Ba2MgAsSb (Cmc2_1) was studied in PET-MAD-S 1.6 (machine-learned potential) (remark: without LO-TO splitting), where its top optical phonon equals 253 cm-1.

A thin film exposing the (110) face of Y4AgAl3 (about 10 Å thick, with Ga for the outermost Al) was studied in HISS, where its work function equals 3.33 eV.

An Ag atom occupying a Pd lattice site (AgPd) in FePtPdCu (I-4m2) (1 in 8) was studied in r2SCAN+rVV10 (remark: doubtful: it includes the strain energy of another functional's geometry), where its substitution energy equals 0.95 eV.

Sr4Mg4GaSiSn2 (Pm) was studied in r2SCAN, where its volume equals 28.5 Å³/atom.

Within PBEsol, Lu2Ge2O7 (C2/m) is found to have an elastic Debye temperature of 387.0 K.

Nb2Pd4TlGa (Pmmm) was studied in r2SCAN+SOC, where its density of states within about 0.4 eV of the Fermi level equals 0.643 states/eV per atom.

Within PBEsol, a Ge atom occupying a Sb lattice site (GeSb) (site 2 of 2) in Ga2Al2As3Sb (Cm) (1 in 6) is found to have a substitution energy of 0.19 eV.

the (100) K4H3F surface (I4/mmm) (13.7 Å film) was studied in r2SCAN, where its ionization energy equals 3.95 eV.

Zn2Ga2N2SO (Pm) was studied in HSE06, where its hole mass (harmonic mean over directions) equals 0.488 m_e and its energy of mixing from ZnGaNO and ZnGaNS in the Pmc21 structure equals 73.72 meV/atom.

Within PET-OMat-S (machine-learned potential), Mn3Co2Pt3Ni4 (P4mm) is found to have a shear modulus (Hill average) of 87.56 GPa, a Young's modulus (Hill average) of 217.9 GPa, an elastic constant C11 of 235.2 GPa, an elastic constant C12 of 117.9 GPa, an elastic constant C13 of 103.9 GPa and an elastic constant C33 of 175.6 GPa.

A neutral W vacancy (VW) in WMo7 (R-3m) (32-atom cell) was studied in r2SCAN+SOC (remark: doubtful), where its density of states within about 0.4 eV of the Fermi level equals 0.564 states/eV per atom.

Within r2SCAN+SOC, Ta3W5 (P4/mmm) is found to have a density of states within about 0.2 eV of the Fermi level of 0.446 states/eV per atom.